First-principles data

With PBEsol ΔSCF on r2SCAN geometries, we obtain for cadmium at the indium position neighboring a phosphorus-on-indium antisite defect in zinc-blende indium phosphide (charge +1, atom: Cd with 4 P at 2.52 to 2.67 Å, part of the defect) (remark: such values missed their lab check, which had only other elements; one k-point can split like atoms by about 0.3 eV) a core-level Cd 3d binding-energy shift (relative to Cd on In's site at charge -1) of 0.57 eV.
With r2SCAN ΔSCF, we obtain for a tellurium-on-cadmium antisite defect in cubic cadmium telluride (charge +2, atom: Cd with 4 Te at 2.81 to 2.94 Å, 4.7 Å from the defect) (remark: such values missed their lab check, which had only other elements) a core-level Cd 3d binding-energy shift (relative to the perfect crystal) of 0.54 eV, an initial-state part of the Cd 3d shift (relative to the perfect crystal) of 0.58 eV and a final-state (screening) part of the Cd 3d shift (relative to the perfect crystal) of -0.04 eV.